Simulation summary

modderite (cobalt arsenide), (010) face, t<sub>film</sub> = 3.4 Å / DFT (PBEsol) / WF: 4.94 eV
TiNb7N8 in Pmm2 / PET-OMat-S (machine-learned potential) / heat of formation: -1.15 eV/atom
Al<sub>2</sub>GaInP<sub>4</sub> in P-42m, lead dopant on an indium site (Pb<sub>In</sub>), 1/4 substitution / DFT (r2SCAN) (remark: doubtful: it includes the strain energy of another functional's geometry) / substitution energy E<sub>sub</sub>: 1.99 eV
SiGeN<sub>2</sub>O in P2<sub>1</sub> / DFT (PBE) / heat of formation: -1.08 eV/atom
TaSiC<sub>2</sub> in P3m1, vanadium dopant on a tantalum site (site 1 of 3), 11.1% V-doped / DFT (PBE) / cell parameter a: 3.204 angstrom / lattice parameter c: 16.49 angstrom / mean dopant–neighbour distance over the 4 closest atoms: 1.962 angstrom / lattice volume change on a per-atom basis: -1.312 %
α-quartz silicon dioxide (0001) in P3<sub>1</sub>21, t<sub>film</sub> = 12.9 Å / SCAN (remark: doubtful: it includes the strain energy of another functional's geometry) / surface energy γ: 2.45 J m-2; vs measured: SiO2 (quartz, P3121): mean surface energy = 0.78 J/m² (powder)
ordered AlP<sub>0.5</sub>As<sub>0.5</sub> in R3m / PW91 / computed minimum direct band gap: 2.236 eV
ZrTi4N5 in Immm, (001) surface, 7.6 Å film / DFT (PBEsol) / average DOS within approximately ±0.2 eV of the Fermi level: 0.533 states/eV per atom